Calculated properties

formula & space group & functional & atomic volume [Å3/atom] \\
\hline
Heusler InPd2Hf & - & GGA-PBEsol & 17 \\
WNb3 & Pm-3n & vdW-DF3-opt2 & 18 \\